{"compound": "InGaZnO₄ (amorphous)", "system": "In atom (bonded to 6 O; 3.53 Å from the defect) at an O vacancy holding one H (charge -1; as H on metal; the missing O was bonded to 3 In and 1 Ga; nearest metals In at 1.6 Å, In at 1.8 Å, In at 2.2 Å, Zn at 3.5 Å and Ga at 3.6 Å)", "method": "LAK on r2SCAN geometries", "remark": "such values missed their lab check, which had only other elements; a learned potential made the glass; metals trap two of the electrons, and in HSE06 such forms are almost never as stable as charge +1", "quadrupole coupling C_Q of ¹¹⁵In [MHz]": 266}
{"compound": "180-degree domain wall lying in (010) in ferroelectric Pca21 Hf₀.₉₈₆Si₀.₀₁₄O₂", "system": "tetragonal distortion of equal sign in both domains, polar layers at the same height, 1 random configuration, cell size 216 sites", "method": "r2SCAN on r2SCAN+rVV10 geometries", "remark": "not checked against measurements; the walls aren't all flat; a lower form on the path isn't counted", "wall energy [mJ/m²]": 300}
{"compound": "5-atom W cluster on TiN(111) terminated by a complete NH layer at the positions of the next N layer", "system": "minimum-energy configuration found, non-reacted with the surface", "method": "r2SCAN+rVV10", "remark": "this method missed its lab check; a larger cell may hold a lower, longer shape; rests on an intact structure that is metastable against reacting with the surface; an idealized termination", "energy to detach one atom as an isolated adatom [eV]": 0.48}
{"compound": "amorphous SiO₂ with 4.1 OH/nm²", "system": "band of the antisymmetric C-H stretch of CH3 bonded to C (5 modes per cell) at the reacting site before the step O-H* + O-Hf(NEtMe)3* → (O)2Hf(NEtMe)2* + HNEtMe (earlier: Hf(NEtMe)4 binds at O-H and loses NEtMe as HNEtMe), lateral cell size 1.5 nm²", "method": "GGA-PBEsol", "remark": "one small patch, and a learned potential made the glass", "mean length of the stretching bonds [Å]": 1.103}
{"compound": "beta-Si₃N₄", "system": "Ir in an interstitial position, total magnetic moment 0 μB for q = +3 and 1 μB for q = +2", "method": "HSE06 hybrid DFT", "mass-weighted displacement ΔQ between the charge states (+3/+2) [amu^½ Å]": 1.86, "largest displacement of an atom between the charge states (+3/+2) [Å]": 0.29}
{"compound": "cubic GaAs", "system": "Ga-site Pb, charge state +1, free-carrier scattering neglected, defect concentration 1 × 10²⁰ cm⁻³", "method": "PBEsol (partly with r2SCAN force constants) + T-matrix and Boltzmann transport", "remark": "the same calculation in r2SCAN missed its lab check on dopants that give free carriers; from a small supercell, whose images affect the defect strongly", "lattice thermal conductivity at 300 K (with only the defect's mass change) [W/(m K)]": 21.5}
{"compound": "Ca,W-codoped polar orthorhombic ZrO₂ (Pca2₁) with 6.25% Ca and 6.25% W on the cation sites", "system": "relaxed lattice parameters and positions (zero stress), one Zr₂₈Ca₂W₂O₆₄ SQS, no configurational averaging", "method": "r2SCAN+rVV10", "mean static permittivity (at fixed strain)": 26.6, "static permittivity along the long axis a (at fixed strain)": 22.2, "static permittivity along b (at fixed strain)": 28.5, "static permittivity along the polar axis c (at fixed strain)": 29.0}
{"compound": "cubic In₂O₃", "system": "interstitial O, charge 0, C1 symmetry, local vibrational mode: the only one, mainly a stretch of O-O", "method": "r2SCAN meta-GGA", "remark": "its lab check passed, but had no case like this", "isotope shift of the harmonic wavenumber (¹⁸O in place of ¹⁶O at the defect's O) [cm-1]": -24.6, "isotope shift of the harmonic wavenumber (¹⁸O in place of ¹⁶O at an O 1.49 Å from the defect's O) [cm-1]": -26.2}
{"compound": "elementary step NH₃* + I* → NH₂* + HI* on Al/Sc-terminated Al₃Sc(111)", "method": "r2SCAN+rVV10//rev-vdW-DF2", "remark": "the same calculation in rev-vdW-DF2 missed its lab check", "activation barrier from the separately adsorbed reactants [eV]": 1.71}
{"compound": "clean Mo(110)", "system": "reaction Hf(NMe2)4 → Hf(NMe2)3* + NMe2* (dissociative adsorption), 1.12 nm² slab cell", "method": "r2SCAN+rVV10", "zero-point correction to the adsorption energy before reaction [eV]": -0.01, "zero-point correction to the reaction energy (from the separated reactants to the product) [eV]": -0.02}
{"compound": "amorphous phase of Zr₂Al₂O₇", "system": "reaction Al-O + H2O → Al-OH + H-O of one molecule with one Al-O bond, local environment of one typical 1.82 Å bond: 5 O around the attacked Al, 1 Al and 2 Zr around the leaving O, whose remaining bonds make 108° and 136° with that bond", "method": "rev-vdW-DF2 on r2SCAN+rVV10 geometries", "remark": "the same calculation in r2SCAN+rVV10 missed its lab check on reaction energies; a learned potential made the glass; other bonds change too; the search is unsure in glasses with a metal; the attacked bond doesn't fully break", "reaction energy (from the free gas and the empty glass, negative if favourable) [eV]": 0.94}
{"compound": "MoSi₂ (C11b) (211) twin boundary with Cu on Mo sites", "system": "solute at the Mo site with the most free volume, 1 atom per 0.85 nm²", "method": "r2SCAN meta-GGA", "remark": "not checked against measurements", "segregation energy from a substitutional site in bulk MoSi2 (negative if bound) [eV]": -0.62}